Calculated properties

- SiHCl3 on amorphous InGaZnO4 with 6.9 OH/nm², coverage 0.86 per nm², reacted: split into SiHCl2 (on O) and Cl (on Ga), 1 Si-Cl bond opened: RPBE-D3//r2SCAN+rVV10 (remark: not checked against measurements; one small patch, and a learned potential made the glass; the surface is metastable, as it has a lower form; other products may be lower) reactive adsorption energy E_ads vs. gas-phase adsorbate (more negative = stronger binding) -1.97 eV
- HCl adsorbed on amorphous Al2O3 with 7.2 OH per nm², coverage 0.90 per nm², reacted: split into Cl (on Al) and H (on O), 1 Cl-H bond opened: rev-vdW-DF2//r2SCAN+rVV10 (remark: not checked against measurements; one small patch, and a learned potential made the glass; the surface is metastable, as it has a lower form; other products may be lower) reactive adsorption energy E_ads vs. gas-phase adsorbate (more negative = stronger binding) -1.26 eV
- benzaldehyde adsorbed on Si(100)-(2×1), with one OH and one H on each dimer, and every OH on the same side of the row, coverage 0.85 per nm², reacted: its O on 1 Si, 1 of its C on 1 Si, inserted into a surface bond, and in the surface 1 Si-Si bond opened: HSE06-D3//r2SCAN+rVV10 (remark: not checked against measurements; other products may be lower) reactive adsorption energy E_ads vs. gas-phase adsorbate (more negative = stronger binding) -1.79 eV
- F2 adsorbed on AlN(0001), with NH2 on three in four of the top Al atoms and NH3 on the rest, coverage 1.00 per nm², reacted: split into HF (with H from the surface, unbound) and F (on Al), 1 F-F bond opened: RPBE-D3//r2SCAN+rVV10 (remark: not checked against measurements; the slab has an unscreened polarization field) reactive adsorption energy E_ads vs. gas-phase adsorbate (more negative = stronger binding) -5.03 eV
- acetic acid adsorbed on GaN(0001), with NH2 on three in four of the top Ga atoms and NH3 on the rest, coverage 0.95 per nm², reacted: split into C2H3O2 (unbound) and H (on N), 1 O-H bond opened: HSE06-D3//r2SCAN+rVV10 (remark: not checked against measurements; the slab has an unscreened polarization field; other products may be lower) reactive adsorption energy E_ads vs. gas-phase adsorbate (more negative = stronger binding) -0.78 eV
- adsorbed NF3 on a dried amorphous SiO2 surface having strained, exposed Si atoms and 1.4 free OH groups per nm², coverage 0.69 per nm², reacted: split into NOF (with O from the surface, unbound) and 2 × F (on Si), 2 F-N bonds opened: HSE06-D3//r2SCAN+rVV10 (remark: the same calculation in r2SCAN+rVV10 missed its lab check; one small patch, and a learned potential made the glass; the surface is metastable, as it has a lower form; other products may be lower) reactive adsorption energy E_ads vs. gas-phase adsorbate (more negative = stronger binding) -5.16 eV
- SiH2I2 adsorbed on hydroxylated monoclinic ZrO2(-111), with 4.5 bridging OH per nm², coverage 0.75 per nm², reacted: split into SiH2 (on O and Zr), I (on Zr) and I (unbound), 2 I-Si bonds opened: RPBE-D3//r2SCAN+rVV10 (remark: not checked against measurements; other products may be lower) reactive adsorption energy E_ads vs. gas-phase adsorbate (more negative = stronger binding) -1.91 eV
- EtSH adsorbed on hydroxylated bixbyite Y2O3(111), with 3.1 bridging OH per nm², coverage 0.52 per nm², reacted: split into C2H5S (on Y) and H (on O), 1 S-H bond opened: RPBE-D3//r2SCAN+rVV10 (remark: not checked against measurements; other products may be lower) reactive adsorption energy E_ads vs. gas-phase adsorbate (more negative = stronger binding) -1.72 eV
- hexafluoroacetylacetone (enol) adsorbed on bare β-Ga2O3(010), coverage 0.73 per nm², reacted: split into C5HO2F6 (on Ga and O) and H (on O), 1 O-H bond opened: RPBE-D3//r2SCAN+rVV10 (remark: not checked against measurements; the surface is metastable, as it has a lower form; other products may be lower) reactive adsorption energy E_ads vs. gas-phase adsorbate (more negative = stronger binding) -2.15 eV
- HF/RuO2(110) adsorption system with a bare substrate, coverage 0.85 per nm², reacted: split into F (on Ru) and H (on O), 1 F-H bond opened: r2SCAN+rVV10 (remark: this method missed its lab check; the slab's magnetism is unchecked; the slab's magnetism is probably much exaggerated) reactive adsorption energy E_ads vs. gas-phase adsorbate (more negative = stronger binding) -1.83 eV
- atomic N adsorbed on β-Si3N4(0001) with 6.0 NH2 and 6.0 NH per nm², coverage 0.67 per nm², reacted: NH (with H from the surface, on N): HSE06-D3//r2SCAN+rVV10 (remark: not checked against measurements; other products may be lower) reactive adsorption energy E_ads vs. gas-phase adsorbate (more negative = stronger binding) -2.78 eV
- H2S* on hexagonal La2O3(0001) hydroxylated to 10.0 OH per nm², coverage 0.83 per nm², reacted: split into SH (on La) and H (on O), 1 S-H bond opened: RPBE-D3//r2SCAN+rVV10 (remark: not checked against measurements; one of several forms of this termination; the surface is metastable, as it has a lower form; other products may be lower) reactive adsorption energy E_ads vs. gas-phase adsorbate (more negative = stronger binding) -1.17 eV
- CF2/Cu2O(111) adsorption system with a bare substrate, coverage 0.81 per nm², reacted: split into CF (on Cu and O) and F (on Cu), 1 C-F bond opened: rev-vdW-DF2//r2SCAN+rVV10 (remark: not checked against measurements; other products may be lower) reactive adsorption energy E_ads vs. gas-phase adsorbate (more negative = stronger binding) -2.79 eV
- AlMe2Cl adsorbed on bare bixbyite In2O3(111), coverage 0.56 per nm², reacted: split into AlCH3Cl (on O) and CH3 (on O), 1 Al-C bond opened: r2SCAN+rVV10 (remark: not checked against measurements; electrons probably enter the slab's conduction band, so it's sensitive to the cell and method; counts from the monomer, though the vapour can be largely dimers; other products may be lower) reactive adsorption energy E_ads vs. gas-phase adsorbate (more negative = stronger binding) -2.93 eV
- O* on GaAs(110) (1 OH per top-layer Ga, 1 H per top-layer As), coverage 0.74 per nm², reacted: OH (with H from the surface, on As): rev-vdW-DF2//r2SCAN+rVV10 (remark: not checked against measurements; the surface is metastable, as it has a lower form; other products may be lower) reactive adsorption energy E_ads vs. gas-phase adsorbate (more negative = stronger binding) -5.47 eV
- SiBr4 adsorbed on bare Ru(0001), coverage 0.99 per nm², reacted: split into SiBr (on Ru) and 3 × Br (on Ru), 3 Br-Si bonds opened: r2SCAN+rVV10 (remark: this method missed its lab check; other products may be lower) reactive adsorption energy E_ads vs. gas-phase adsorbate (more negative = stronger binding) -6.37 eV
- HexSH adsorbed on bare W(110), coverage 0.88 per nm², reacted: split into C6H13S (on W) and H (on W), 1 S-H bond opened: rev-vdW-DF2 (remark: the same calculation in r2SCAN+rVV10 missed its lab check; other products may be lower) reactive adsorption energy E_ads vs. gas-phase adsorbate (more negative = stronger binding) -3.62 eV
- HCl adsorbed on amorphous Si2N2O with 1.7 NH2, 3.4 OH and 3.4 NH per nm², coverage 0.85 per nm², reacted: split into Cl (unbound) and H (on N), 1 Cl-H bond opened: r2SCAN+rVV10 (remark: not checked against measurements; one small patch, and a learned potential made the glass; the surface is metastable, as it has a lower form; other products may be lower) reactive adsorption energy E_ads vs. gas-phase adsorbate (more negative = stronger binding) -1.07 eV
- SiCl4 adsorbed on bare rutile GeO2(110), coverage 0.93 per nm², reacted: split into SiCl3 (on O) and Cl (on Ge), 1 Si-Cl bond opened: r2SCAN+rVV10 (remark: not checked against measurements; depends on the slab's thickness; other products may be lower) reactive adsorption energy E_ads vs. gas-phase adsorbate (more negative = stronger binding) -1.95 eV
- BuNH2 adsorbed on hydroxylated anatase TiO2(001), with 4.7 terminal OH per nm², coverage 0.78 per nm², reacted: C4H12N (with H from the surface, unbound): rev-vdW-DF2//r2SCAN+rVV10 (remark: not checked against measurements; the real surface's reconstruction is left out; other products may be lower) reactive adsorption energy E_ads vs. gas-phase adsorbate (more negative = stronger binding) -1.37 eV
- BCl3 on clean Ir(111), coverage 0.98 per nm², reacted: split into BCl2 (on Ir) and Cl (on Ir), 1 B-Cl bond opened: r2SCAN+rVV10 (remark: this method missed its lab check; other products may be lower) reactive adsorption energy E_ads vs. gas-phase adsorbate (more negative = stronger binding) -1.71 eV
- O3 adsorbed on Si0.5Ge0.5(100), with OH on each dimer's Si and H on its Ge, on alternate sides of the row, coverage 0.82 per nm², reacted: split into 3 × O (on Si), 2 O-O bonds opened: RPBE-D3//r2SCAN+rVV10 (remark: not checked against measurements; one random arrangement of the alloy; other products may be lower) reactive adsorption energy E_ads vs. gas-phase adsorbate (more negative = stronger binding) -10.71 eV
- AsH3 adsorbed on bare RuAl(110), coverage 1.00 per nm², reacted: split into AsH (on Al and Ru) and 2 × H (on Ru), 2 As-H bonds opened: RPBE (remark: the same calculation in r2SCAN+rVV10 missed its lab check; other products may be lower) reactive adsorption energy E_ads vs. gas-phase adsorbate (more negative = stronger binding) -2.60 eV
- O3 on clean Al(111), coverage 0.91 per nm², reacted: split into 3 × O (on Al), 2 O-O bonds opened: r2SCAN+rVV10 (remark: this method missed its lab check; other products may be lower) reactive adsorption energy E_ads vs. gas-phase adsorbate (more negative = stronger binding) -16.36 eV
- AlMe2Cl adsorbed on bare θ-TaN(0001), ending in Ta, coverage 1.12 per nm², reacted: split into AlC2H4 (on Ta), 2 × H (on Ta) and Cl (on Ta), 1 Al-Cl and 2 C-H bonds opened: rev-vdW-DF2 (remark: the same calculation in r2SCAN+rVV10 missed its lab check; counts from the monomer, though the vapour can be largely dimers; the surface is metastable, as it has a lower form; other products may be lower) reactive adsorption energy E_ads vs. gas-phase adsorbate (more negative = stronger binding) -5.67 eV
- SiH3(OH) on clean Cu(111), coverage 1.14 per nm², reacted: split into SiOH3 (on Cu) and H (on Cu), 1 Si-H bond opened: RPBE (remark: the same calculation in r2SCAN+rVV10 missed its lab check; other products may be lower) reactive adsorption energy E_ads vs. gas-phase adsorbate (more negative = stronger binding) -0.15 eV
- Si2H6 adsorbed on bare C54-TiSi2(001), coverage 0.64 per nm², reacted: split into 2 × SiH3 (on Si and Ti), 1 Si-Si bond opened: optB88-vdW (remark: not checked against measurements; the thin slab distorts; the surface is metastable, as it has a lower form; other products may be lower) reactive adsorption energy E_ads vs. gas-phase adsorbate (more negative = stronger binding) -1.99 eV
- Hf(NMe2)4 adsorbed on hydroxylated monoclinic HfO2(001), with 7.6 bridging OH per nm², coverage 0.95 per nm², reacted: HfC8H25N4 (with H from the surface, on Hf and O): HSE06-D3//r2SCAN+rVV10 (remark: not checked against measurements; other products may be lower) reactive adsorption energy E_ads vs. gas-phase adsorbate (more negative = stronger binding) -3.01 eV
- 1,3-dimethylimidazol-2-ylidene adsorbed on TiN(111), with a full layer of O in the places of the next N, and H on one O in three, coverage 1.08 per nm², reacted: C5H9N2 (with H from the surface, unbound): vdW-DF2 (remark: not checked against measurements; an idealized termination; other products may be lower) reactive adsorption energy E_ads vs. gas-phase adsorbate (more negative = stronger binding) -1.84 eV
- AsH3 on clean Rh(111), coverage 1.01 per nm², reacted: split into As (on Rh) and 3 × H (on Rh), 3 As-H bonds opened: rev-vdW-DF2 (remark: the same calculation in r2SCAN+rVV10 missed its lab check; other products may be lower) reactive adsorption energy E_ads vs. gas-phase adsorbate (more negative = stronger binding) -4.10 eV
- NH adsorbed on bare Ge(100), with buckled dimers (p(2×2)), coverage 0.78 per nm², reacted: its N on 2 Ge, inserted into a surface bond, and in the surface 1 Ge-Ge bond opened: HSE06-D3//r2SCAN+rVV10 (remark: the same calculation in r2SCAN+rVV10 missed its lab check; other products may be lower) reactive adsorption energy E_ads vs. gas-phase adsorbate (more negative = stronger binding) -3.84 eV
- AlMe2Cl adsorbed on bare Ni(100), coverage 1.04 per nm², reacted: split into AlCH3 (on Ni), CH3 (on Ni) and Cl (on Ni), 1 Al-C and 1 Al-Cl bonds opened: vdW-DF2 (remark: the same calculation in r2SCAN+rVV10 missed its lab check; counts from the monomer, though the vapour can be largely dimers; other products may be lower) reactive adsorption energy E_ads vs. gas-phase adsorbate (more negative = stronger binding) -1.14 eV